Computed values

gallium(II) telluride, 2D sheet, in-plane ε_xx = ε_yy = +1.5% by r2SCAN => E_strain 3.541 meV atom⁻¹, mean in-plane 2D stress (positive = tensile) 1.155 N/m
Sb3As [R-3m], +3% biaxial strain in the (0001) plane, other dimensions held by LDA => E_strain 20.23 meV atom⁻¹, direction-averaged in-plane stress σ_ip (positive for tension) 3.714 GPa
hcp zinc metal, +1% [0001] uniaxial strain by PET-OMat-S (machine-learned potential) (remark: doubtful: it relaxed to a cell whose proportions differ from the given one's by over 8%) => E_strain 0.054 meV atom⁻¹, uniaxial normal stress (compression negative) 0.127 GPa
tantalum(V) oxide [No. 65], (001) biaxial strain, ε_∥ = -3.6%, ε_⊥ = 0 by PET-MAD-S 1.6 (machine-learned potential) => E_strain 70.08 meV atom⁻¹, direction-averaged in-plane stress σ_ip (positive for tension) -25.21 GPa
ordered Hf0.75Zr0.25Se2, 2D sheet, uniaxially strained by +6% along a shortest lattice vector, transverse dimensions unchanged by PET-MAD-S 1.6 (machine-learned potential) => E_strain 27.30 meV atom⁻¹, σ_2D (uniaxial, tensile positive) 3.395 N/m
cubic CsCdCl3 [Pm-3m], -3% biaxial strain in the (001) plane by PBEsol => E_strain 13.16 meV atom⁻¹, direction-averaged in-plane stress σ_ip (positive for tension) -2.608 GPa
ordered Cd0.25Zn0.75S [No. 156], +1.2% [1-100] uniaxial strain by PET-OMat-S (machine-learned potential) => E_strain 0.733 meV atom⁻¹, uniaxial normal stress (compression negative) 0.900 GPa
In2Ga2SeTe3 [No. 42], ε_biax = -1.5% in the (001) plane by PBE => E_strain 2.378 meV atom⁻¹, direction-averaged in-plane stress σ_ip (positive for tension) -0.831 GPa
BST 50/50 [No. 99], ε_biax = -2% in the (110) plane by PET-OMAD-S (machine-learned potential) => E_strain 9.128 meV atom⁻¹, direction-averaged in-plane stress σ_ip (positive for tension) -6.291 GPa
PtSn4 [No. 68], (001) biaxial strain, ε_∥ = +1.5%, ε_⊥ = 0 by r2SCAN (remark: doubtful) => E_strain 5.206 meV atom⁻¹
ordered InP0.5As0.5 [No. 122], +1% [001] uniaxial strain by PBEsol => E_strain 0.440 meV atom⁻¹, uniaxial normal stress (compression negative) 0.531 GPa
AuTe2I [No. 51], -1.6% [010] uniaxial strain by PET-OMat-S (machine-learned potential) => E_strain 1.919 meV atom⁻¹, uniaxial normal stress (compression negative) -1.176 GPa
ordered Cd0.5Zn0.5O [No. 160], ε_biax = +1.5% in the (10-10) plane by PET-MAD-S 1.6 (machine-learned potential) => E_strain 2.699 meV atom⁻¹, direction-averaged in-plane stress σ_ip (positive for tension) 2.081 GPa
Ba2LaSbO6 [No. 148], shear strain of +0.75% between the [1-100] and [11-20] directions by r2SCAN => E_strain 0.104 meV atom⁻¹, shear component of the stress tensor 0.332 GPa
InGaO3 [No. 161], (11-20) biaxial strain, ε_∥ = +3%, ε_⊥ = 0 by PET-MAD-S 1.6+D3(BJ) (machine-learned potential) => E_strain 23.47 meV atom⁻¹, direction-averaged in-plane stress σ_ip (positive for tension) 10.54 GPa
rock-salt yttrium monoselenide, ε_biax = -2.4% in the (001) plane by MACE-MPA-0 (machine-learned potential) => E_strain 19.26 meV atom⁻¹, direction-averaged in-plane stress σ_ip (positive for tension) -5.693 GPa
Y6NiI10 [P-1], +1.5% uniaxial strain along [001] by PBEsol => E_strain 0.994 meV atom⁻¹, uniaxial normal stress (compression negative) 0.601 GPa
cubic CsPbBr3 [Pm-3m], +2.4% uniaxial strain along [110] by CHGNet 0.3.0 (machine-learned potential) => E_strain 0.388 meV atom⁻¹, uniaxial normal stress (compression negative) 0.105 GPa
InAlP2 [P-4m2], +2.4% uniaxial strain along [001], other dimensions held by LDA => E_strain 4.421 meV atom⁻¹, uniaxial normal stress (compression negative) 2.644 GPa
Fe2Ni3 [No. 166], (0001) biaxial strain, ε_∥ = +1.5%, ε_⊥ = 0 by EAM (force field) => E_strain 5.503 meV atom⁻¹, direction-averaged in-plane stress σ_ip (positive for tension) 5.058 GPa
MoWO6 [Amm2], -1.6% biaxial strain in the (001) plane by PET-OMat-S (machine-learned potential) => E_strain 7.092 meV atom⁻¹, direction-averaged in-plane stress σ_ip (positive for tension) -4.919 GPa
marcasite FeS2 [Pnnm], -1% biaxial strain in the (001) plane by PET-MAD-S 1.6 (machine-learned potential) => E_strain 3.126 meV atom⁻¹, direction-averaged in-plane stress σ_ip (positive for tension) -3.761 GPa
HfZr3S2Se6 [No. 6], +3% [010] uniaxial strain, lateral dimensions fixed by SevenNet-0+D3(BJ) (machine-learned potential) => E_strain 6.174 meV atom⁻¹, uniaxial normal stress (compression negative) 2.701 GPa
zirconium oxide [No. 29], ε_biax = -2.4% in the (100) plane by rigid-ion Morse (force field) => E_strain 21.95 meV atom⁻¹, direction-averaged in-plane stress σ_ip (positive for tension) -12.84 GPa
Zr5Ge3 [P63/mcm], +1% uniaxial strain along [0001] by PBEsol (remark: doubtful) => E_strain 1.262 meV atom⁻¹
NaBa4Bi3O [No. 140], +1% [001] uniaxial strain by MACE-MPA-0 (machine-learned potential) => E_strain 0.405 meV atom⁻¹, uniaxial normal stress (compression negative) 0.359 GPa
MoAg [No. 65], +2.4% [100] uniaxial strain, lateral dimensions fixed by MACE-MPA-0 (machine-learned potential) => E_strain 7.232 meV atom⁻¹, uniaxial normal stress (compression negative) 5.686 GPa
silicon dioxide [No. 152], (0001) biaxial strain, ε_∥ = +3.6%, ε_⊥ = 0 by rigid-ion Morse (force field) => E_strain 8.922 meV atom⁻¹, direction-averaged in-plane stress σ_ip (positive for tension) 2.897 GPa
ZrTi5N6 [C2/m], +1.2% uniaxial strain along [100] by PET-OMat-S (machine-learned potential) => E_strain 1.505 meV atom⁻¹, uniaxial normal stress (compression negative) 3.991 GPa
Sr2HfZrO6 [P21/c], +1.6% biaxial strain in the (001) plane by MACE-MPA-0 (machine-learned potential) => E_strain 6.329 meV atom⁻¹, direction-averaged in-plane stress σ_ip (positive for tension) 4.378 GPa
TiWO5 [No. 38], (010) biaxial strain, ε_∥ = +3%, ε_⊥ = 0 by LDA => E_strain 35.56 meV atom⁻¹, direction-averaged in-plane stress σ_ip (positive for tension) 14.41 GPa
Au3Cu3Sn2 [P-6m2], +1% biaxial strain in the (0001) plane by r2SCAN (remark: doubtful) => E_strain 0.678 meV atom⁻¹